Simulation summary

* hexagonal Cd3BiNAs2 in P-6m2, at 1.5 GPa: rSCAN DOS near EF (about ±0.2 eV) 0.162 states/eV per atom